DFT results

| formula | symmetry | functional | remark | energy of formation [eV per atom] |
|---|---|---|---|---|
| W₂C₃ | #44 | revTPSS | doubtful: it includes the strain energy of another functional's geometry | 0.68 |